{"compound": "SrPb2Sn3O6", "system": "nanosheet", "method": "PET-OMat-S (machine-learned potential)", "remark": "doubtful: the cell and its end members may not have kept one structure", "mixing energy relative to isostructural PbSnO2 and SrSnO2 sheets [meV atom⁻¹]": -16.73}